Calculated properties

According to PET-MAD-S 1.6 (machine-learned potential), the (110) ZnCuPtTa surface [F-43m] (17.4 Å slab) has a surface energy of 1.92 J/m^2.
According to r2SCAN+D4, substitutional tellurium on the antimony site in Ba4SbBiO [I4mm] (1 of 5 replaced) (remark: doubtful: it includes the strain energy of another functional's geometry) has a ΔE_sub of -0.55 eV.
At the TASK level, substitutional phosphorus on the silicon site in a sheet of silicon carbide (SiC) (4.17% P doping) shows an ionization energy of 2.87 eV.
According to DFT (LDA), substitutional vanadium on the indium site (4-fold site) in In7Pt3 [Im-3m] (1 of 28 replaced) (remark: doubtful) has a net μ_spin per cell of 3.004 Bohr magnetons.